First-principles data

clean Ge(100)-p(2×2) with buckled dimers, surface Ge atom (bonded to 3 Ge, and to Mo of the adsorbate; 1.8 Å below the adsorbate-free surface's top heavy atom) beside the adsorbed product of the step MoO2Cl* → MoO2* + Cl* (earlier: MoO2Cl2 dissociates at its bond to Cl), coverage 0.78 per nm² by PBEsol ΔSCF on r²SCAN+rVV10 geometries (remark: its lab check passed, but had no case like this; a 3p hole stands in for the 3d one; the product may have lower forms) → core-level Ge 3d5/2 binding energy (from the vacuum level of the adsorbate-free surface, calibrated to one measured line) 33.58 eV, core-level Ge 3d5/2 binding-energy shift (relative to the substrate's own line) -0.24 eV